Calculated properties

r²SCAN+U gives gamma-Ti3O5 a modulus of rigidity of 87 GPa and a Young's modulus of 227 GPa.